According to r2SCAN+D3(BJ), Na5PF2 in #123 (at p = 3 GPa) (remark: doubtful) has a DOS within ~0.2 eV of EF of 0.056 states/eV per atom.
At the DFT-PBEsol level, Hg2SSe in P3m1 shows a volume per atom of 27.2 Å3/atom.
According to WC, Ba2LaPO6 in #225 has a formation enthalpy of -2.93 eV/atom.
At the CHGNet 0.3.0 (machine-learned potential) level, La2ScAlO6 in #123 shows a polycrystalline shear modulus in the Voigt-Reuss-Hill approximation of 74.39 GPa, a Young's modulus (Voigt–Reuss–Hill average) of 196.6 GPa, an elastic tensor component C11 of 294.2 GPa, an elastic tensor component C12 of 138.9 GPa, an elastic tensor component C13 of 124.0 GPa and an elastic tensor component C33 of 287.2 GPa.
At the DFT (LDA) level, RbGaCuAs2 in #115 (remark: doubtful) shows a DOS within ~0.2 eV of EF of 0.203 states/eV per atom.
According to DFT-PBEsol, AgPS2 in #148 has a formation enthalpy of -0.15 eV/atom.
At the DFT-PBE level, theta-alumina (+2% isotropic strain within the (001) plane) shows a computed minimum vertical band gap of 4.355 eV. In experiments on unstrained Al2O3 (α (corundum), R-3c), the band gap is 9.0 eV (approximate value).
At the DFT-PBEsol level, Ru2Co5Ni in #123 (in the unit cell of Fe2Co5Ni) shows a net magnetic moment μ of 0.73 μB/atom.